At the hybrid DFT (HSE06) level, electrons in DyNaS2 in R-3m shows a thermoelectric power at 300 K and a carrier density of 1e+18 cm⁻³ of -528 uV/K, a thermoelectric power at 300 K and a carrier density of 1e+19 cm⁻³ of -331 uV/K, a thermoelectric power at 300 K and a carrier density of 1e+20 cm⁻³ of -150 uV/K and a thermoelectric power at 300 K and a carrier density of 1e+21 cm⁻³ of -41 uV/K. At the HSE06 with spin–orbit coupling level, electrons in SrLaAlO4 in I4mm shows a thermoelectric power at 300 K and a carrier density of 1e+18 cm⁻³ of -427 uV/K, a thermoelectric power at 300 K and a carrier density of 1e+19 cm⁻³ of -234 uV/K and a thermoelectric power at 300 K and a carrier density of 1e+20 cm⁻³ of -81 uV/K. According to HSE06 with spin–orbit coupling, holes in IrSb2 in P21/c has a thermoelectric power at 300 K and a carrier density of 1e+18 cm⁻³ of 503 uV/K, a thermoelectric power at 300 K and a carrier density of 1e+19 cm⁻³ of 308 uV/K, a thermoelectric power at 300 K and a carrier density of 1e+20 cm⁻³ of 130 uV/K and a thermoelectric power at 300 K and a carrier density of 1e+21 cm⁻³ of 43 uV/K. According to r²SCAN with spin–orbit coupling, electrons in CuY2RbS4 in Cmcm has a thermoelectric power at 300 K and a carrier density of 1e+18 cm⁻³ of -482 uV/K, a thermoelectric power at 300 K and a carrier density of 1e+19 cm⁻³ of -287 uV/K, a thermoelectric power at 300 K and a carrier density of 1e+20 cm⁻³ of -118 uV/K and a thermoelectric power at 300 K and a carrier density of 1e+21 cm⁻³ of -26 uV/K. At the HSE06 with spin–orbit coupling level, electrons in LN-type SnZnO3 shows a thermoelectric power at 300 K and a carrier density of 1e+18 cm⁻³ of -310 uV/K, a thermoelectric power at 300 K and a carrier density of 1e+19 cm⁻³ of -133 uV/K and a thermoelectric power at 300 K and a carrier density of 1e+20 cm⁻³ of -35 uV/K. According to HSE06 with spin–orbit coupling, electrons in apatite-type Ba10P6O24S has a thermoelectric power at 300 K and a carrier density of 1e+18 cm⁻³ of -524 uV/K, a thermoelectric power at 300 K and a carrier density of 1e+19 cm⁻³ of -329 uV/K, a thermoelectric power at 300 K and a carrier density of 1e+20 cm⁻³ of -154 uV/K and a thermoelectric power at 300 K and a carrier density of 1e+21 cm⁻³ of -33 uV/K. According to HSE06 with spin–orbit coupling, electrons in RuFeP4 in P2/m has a thermoelectric power at 300 K and a carrier density of 1e+18 cm⁻³ of -529 uV/K, a thermoelectric power at 300 K and a carrier density of 1e+19 cm⁻³ of -333 uV/K, a thermoelectric power at 300 K and a carrier density of 1e+20 cm⁻³ of -152 uV/K and a thermoelectric power at 300 K and a carrier density of 1e+21 cm⁻³ of -45 uV/K. At the r²SCAN with spin–orbit coupling level, electrons in In2GeS in I-42d (remark: The undoped crystal's own electrons and holes change the coefficient by 10 μV/K or more up to 10¹⁸ per cm³ at 600 K and up to 10¹⁸ at 900 K, and the second set's often at heavier doping and lower temperature too. Those values hang on the gap, and on giving electrons and holes the same relaxation time. r2SCAN usually makes a gap too narrow. HSE06 gives these bands a gap of 0.70 eV) shows a thermoelectric power at 300 K and a carrier density of 1e+18 cm⁻³ of -123 uV/K and a thermoelectric power at 300 K and a carrier density of 1e+19 cm⁻³ of -41 uV/K. According to HSE06 with spin–orbit coupling, holes in Al2Ag2Se3S in C2 has a thermoelectric power at 300 K and a carrier density of 1e+18 cm⁻³ of 583 uV/K, a thermoelectric power at 300 K and a carrier density of 1e+19 cm⁻³ of 389 uV/K, a thermoelectric power at 300 K and a carrier density of 1e+20 cm⁻³ of 226 uV/K and a thermoelectric power at 300 K and a carrier density of 1e+21 cm⁻³ of 110 uV/K. At the HSE06 with spin–orbit coupling level, holes in Li6WN4 in P42/nmc shows a thermoelectric power at 300 K and a carrier density of 1e+18 cm⁻³ of 592 uV/K, a thermoelectric power at 300 K and a carrier density of 1e+19 cm⁻³ of 395 uV/K, a thermoelectric power at 300 K and a carrier density of 1e+20 cm⁻³ of 208 uV/K and a thermoelectric power at 300 K and a carrier density of 1e+21 cm⁻³ of 89 uV/K. According to r²SCAN with spin–orbit coupling, holes in TlScS2 in P63/mmc (remark: The undoped crystal's own electrons and holes change the coefficient by 10 μV/K or more up to 10¹⁸ per cm³ at 900 K, and the second set's often at heavier doping and lower temperature too. Those values hang on the gap, and on giving electrons and holes the same relaxation time. r2SCAN usually makes a gap too narrow. HSE06 gives these bands a gap of 1.27 eV) has a thermoelectric power at 300 K and a carrier density of 1e+18 cm⁻³ of 394 uV/K, a thermoelectric power at 300 K and a carrier density of 1e+19 cm⁻³ of 204 uV/K and a thermoelectric power at 300 K and a carrier density of 1e+20 cm⁻³ of 63 uV/K. According to HSE06 with spin–orbit coupling, electrons in Cu2O in Pn-3m has a thermoelectric power at 300 K and a carrier density of 1e+18 cm⁻³ of -475 uV/K, a thermoelectric power at 300 K and a carrier density of 1e+19 cm⁻³ of -280 uV/K, a thermoelectric power at 300 K and a carrier density of 1e+20 cm⁻³ of -110 uV/K and a thermoelectric power at 300 K and a carrier density of 1e+21 cm⁻³ of -30 uV/K. According to HSE06 with spin–orbit coupling, holes in α-AlLiO2 in R-3m has a thermoelectric power at 300 K and a carrier density of 1e+18 cm⁻³ of 722 uV/K, a thermoelectric power at 300 K and a carrier density of 1e+19 cm⁻³ of 524 uV/K, a thermoelectric power at 300 K and a carrier density of 1e+20 cm⁻³ of 326 uV/K and a thermoelectric power at 300 K and a carrier density of 1e+21 cm⁻³ of 135 uV/K. According to HSE06 with spin–orbit coupling, holes in Hf2MgO5 in Cmcm has a thermoelectric power at 300 K and a carrier density of 1e+18 cm⁻³ of 620 uV/K, a thermoelectric power at 300 K and a carrier density of 1e+19 cm⁻³ of 422 uV/K, a thermoelectric power at 300 K and a carrier density of 1e+20 cm⁻³ of 231 uV/K and a thermoelectric power at 300 K and a carrier density of 1e+21 cm⁻³ of 77 uV/K. At the r²SCAN with spin–orbit coupling level, holes in Ca3ZnON2 in P4/mmm (remark: The undoped crystal's own electrons and holes change the coefficient by 10 μV/K or more up to 10¹⁹ per cm³ at 900 K, and the second set's often at heavier doping and lower temperature too. Those values hang on the gap, and on giving electrons and holes the same relaxation time. r2SCAN usually makes a gap too narrow. HSE06 gives these bands a gap of 1.47 eV) shows a thermoelectric power at 300 K and a carrier density of 1e+18 cm⁻³ of 556 uV/K, a thermoelectric power at 300 K and a carrier density of 1e+19 cm⁻³ of 361 uV/K, a thermoelectric power at 300 K and a carrier density of 1e+20 cm⁻³ of 183 uV/K and a thermoelectric power at 300 K and a carrier density of 1e+21 cm⁻³ of 48 uV/K. According to HSE06 with spin–orbit coupling, electrons in D024 Pd3Hf has a thermoelectric power at 300 K and a carrier density of 1e+18 cm⁻³ of 1 uV/K, a thermoelectric power at 300 K and a carrier density of 1e+19 cm⁻³ of 1 uV/K, a thermoelectric power at 300 K and a carrier density of 1e+20 cm⁻³ of 1 uV/K and a thermoelectric power at 300 K and a carrier density of 1e+21 cm⁻³ of 2 uV/K. According to r²SCAN with spin–orbit coupling, electrons in InMg2SbN4 in Pmn21 has a thermoelectric power at 300 K and a carrier density of 1e+18 cm⁻³ of -271 uV/K, a thermoelectric power at 300 K and a carrier density of 1e+19 cm⁻³ of -106 uV/K and a thermoelectric power at 300 K and a carrier density of 1e+20 cm⁻³ of -28 uV/K. At the HSE06 with spin–orbit coupling level, electrons in CdK2P2O7 in C2/c shows a thermoelectric power at 300 K and a carrier density of 1e+18 cm⁻³ of -407 uV/K, a thermoelectric power at 300 K and a carrier density of 1e+19 cm⁻³ of -216 uV/K and a thermoelectric power at 300 K and a carrier density of 1e+20 cm⁻³ of -70 uV/K. At the r²SCAN with spin–orbit coupling level, electrons in PdO2 in Pnnm (remark: The undoped crystal's own electrons and holes change the coefficient by 10 μV/K or more up to 10²⁰ per cm³ at 600 K and up to 10²⁰ at 900 K, and the second set's often at heavier doping and lower temperature too. Those values hang on the gap, and on giving electrons and holes the same relaxation time. r2SCAN usually makes a gap too narrow. HSE06 gives these bands a gap of 1.41 eV) shows a thermoelectric power at 300 K and a carrier density of 1e+18 cm⁻³ of -695 uV/K, a thermoelectric power at 300 K and a carrier density of 1e+19 cm⁻³ of -501 uV/K, a thermoelectric power at 300 K and a carrier density of 1e+20 cm⁻³ of -306 uV/K and a thermoelectric power at 300 K and a carrier density of 1e+21 cm⁻³ of -135 uV/K. According to HSE06 with spin–orbit coupling, holes in FeSe2 in Pa-3 has a thermoelectric power at 300 K and a carrier density of 1e+18 cm⁻³ of 678 uV/K, a thermoelectric power at 300 K and a carrier density of 1e+19 cm⁻³ of 480 uV/K, a thermoelectric power at 300 K and a carrier density of 1e+20 cm⁻³ of 287 uV/K and a thermoelectric power at 300 K and a carrier density of 1e+21 cm⁻³ of 114 uV/K. According to r²SCAN with spin–orbit coupling, electrons in cooperite (PtS) (remark: The undoped crystal's own electrons and holes change the coefficient by 10 μV/K or more up to 10¹⁸ per cm³ at 600 K and up to 10¹⁹ at 900 K, and the second set's often at heavier doping and lower temperature too. Those values hang on the gap, and on giving electrons and holes the same relaxation time. r2SCAN usually makes a gap too narrow. HSE06 gives these bands a gap of 1.48 eV) has a thermoelectric power at 300 K and a carrier density of 1e+18 cm⁻³ of -577 uV/K, a thermoelectric power at 300 K and a carrier density of 1e+19 cm⁻³ of -380 uV/K, a thermoelectric power at 300 K and a carrier density of 1e+20 cm⁻³ of -192 uV/K and a thermoelectric power at 300 K and a carrier density of 1e+21 cm⁻³ of -52 uV/K. At the HSE06 with spin–orbit coupling level, electrons in hexagonal-diamond Ge in P63/mmc shows a thermoelectric power at 300 K and a carrier density of 1e+18 cm⁻³ of -296 uV/K, a thermoelectric power at 300 K and a carrier density of 1e+19 cm⁻³ of -110 uV/K, a thermoelectric power at 300 K and a carrier density of 1e+20 cm⁻³ of -90 uV/K and a thermoelectric power at 300 K and a carrier density of 1e+21 cm⁻³ of -39 uV/K. According to HSE06 with spin–orbit coupling, holes in V2BiYO8 in I-4m2 has a thermoelectric power at 300 K and a carrier density of 1e+18 cm⁻³ of 577 uV/K, a thermoelectric power at 300 K and a carrier density of 1e+19 cm⁻³ of 381 uV/K, a thermoelectric power at 300 K and a carrier density of 1e+20 cm⁻³ of 198 uV/K and a thermoelectric power at 300 K and a carrier density of 1e+21 cm⁻³ of 64 uV/K. According to HSE06 with spin–orbit coupling, electrons in Sr2Zn3P2O14Te2 in P21/c has a thermoelectric power at 300 K and a carrier density of 1e+18 cm⁻³ of -548 uV/K, a thermoelectric power at 300 K and a carrier density of 1e+19 cm⁻³ of -351 uV/K, a thermoelectric power at 300 K and a carrier density of 1e+20 cm⁻³ of -162 uV/K and a thermoelectric power at 300 K and a carrier density of 1e+21 cm⁻³ of -47 uV/K. At the r²SCAN with spin–orbit coupling level, holes in Cs2S2 in Immm shows a thermoelectric power at 300 K and a carrier density of 1e+18 cm⁻³ of 556 uV/K, a thermoelectric power at 300 K and a carrier density of 1e+19 cm⁻³ of 359 uV/K, a thermoelectric power at 300 K and a carrier density of 1e+20 cm⁻³ of 174 uV/K and a thermoelectric power at 300 K and a carrier density of 1e+21 cm⁻³ of 54 uV/K. According to r²SCAN with spin–orbit coupling, holes in Au2CaF8 in I422 has a thermoelectric power at 300 K and a carrier density of 1e+18 cm⁻³ of 766 uV/K, a thermoelectric power at 300 K and a carrier density of 1e+19 cm⁻³ of 568 uV/K, a thermoelectric power at 300 K and a carrier density of 1e+20 cm⁻³ of 372 uV/K and a thermoelectric power at 300 K and a carrier density of 1e+21 cm⁻³ of 190 uV/K. At the HSE06 with spin–orbit coupling level, holes in Sr4Sn4O11 in Pm shows a thermoelectric power at 300 K and a carrier density of 1e+18 cm⁻³ of 526 uV/K, a thermoelectric power at 300 K and a carrier density of 1e+19 cm⁻³ of 331 uV/K, a thermoelectric power at 300 K and a carrier density of 1e+20 cm⁻³ of 154 uV/K and a thermoelectric power at 300 K and a carrier density of 1e+21 cm⁻³ of 31 uV/K. At the HSE06 with spin–orbit coupling level, holes in AlInMgF6 in P312 shows a thermoelectric power at 300 K and a carrier density of 1e+18 cm⁻³ of 619 uV/K, a thermoelectric power at 300 K and a carrier density of 1e+19 cm⁻³ of 422 uV/K, a thermoelectric power at 300 K and a carrier density of 1e+20 cm⁻³ of 231 uV/K and a thermoelectric power at 300 K and a carrier density of 1e+21 cm⁻³ of 85 uV/K. At the r²SCAN with spin–orbit coupling level, holes in SnAlAgS4 in Imma (remark: The undoped crystal's own electrons and holes change the coefficient by 10 μV/K or more up to 10¹⁹ per cm³ at 900 K, and the second set's often at heavier doping and lower temperature too. Those values hang on the gap, and on giving electrons and holes the same relaxation time. r2SCAN usually makes a gap too narrow. HSE06 gives these bands a gap of 1.41 eV) shows a thermoelectric power at 300 K and a carrier density of 1e+18 cm⁻³ of 681 uV/K, a thermoelectric power at 300 K and a carrier density of 1e+19 cm⁻³ of 482 uV/K, a thermoelectric power at 300 K and a carrier density of 1e+20 cm⁻³ of 286 uV/K and a thermoelectric power at 300 K and a carrier density of 1e+21 cm⁻³ of 102 uV/K. At the HSE06 with spin–orbit coupling level, electrons in HfCaGe2O7 in C2 shows a thermoelectric power at 300 K and a carrier density of 1e+18 cm⁻³ of -391 uV/K, a thermoelectric power at 300 K and a carrier density of 1e+19 cm⁻³ of -202 uV/K and a thermoelectric power at 300 K and a carrier density of 1e+20 cm⁻³ of -63 uV/K. According to HSE06 with spin–orbit coupling, holes in TeSe3O in P1 has a thermoelectric power at 300 K and a carrier density of 1e+18 cm⁻³ of 492 uV/K, a thermoelectric power at 300 K and a carrier density of 1e+19 cm⁻³ of 298 uV/K, a thermoelectric power at 300 K and a carrier density of 1e+20 cm⁻³ of 129 uV/K and a thermoelectric power at 300 K and a carrier density of 1e+21 cm⁻³ of 43 uV/K. At the HSE06 with spin–orbit coupling level, electrons in BaTeO4 in P21/c shows a thermoelectric power at 300 K and a carrier density of 1e+18 cm⁻³ of -420 uV/K, a thermoelectric power at 300 K and a carrier density of 1e+19 cm⁻³ of -228 uV/K, a thermoelectric power at 300 K and a carrier density of 1e+20 cm⁻³ of -79 uV/K and a thermoelectric power at 300 K and a carrier density of 1e+21 cm⁻³ of -18 uV/K.